DFT results

SbO₂ (Fm3̄m) by PW91 => electronic DOS in a window of about ±0.2 eV centered on the Fermi energy 0.555 states/eV per atom, average vF 3.334 10⁵ m/s, E − E(C2/c) 241.8 meV atom⁻¹